[BEEF-vdW] monoclinic Lu2ScS4 (lutetium scandium sulfide) (Cm, No. 8) (remark: doubtful: it includes the strain energy of another functional's geometry): enthalpy of mixing ΔH_mix from the C2/m end members Sc3S4 and Lu3S4 = 0.158 meV/atom